DFT results

Ag2CdSnSSe3 (Amm2) / r²SCAN / density of states within about 0.4 eV of the Fermi level: 0.272 states/eV per atom / energy relative to the Cm order: 61.77 meV/atom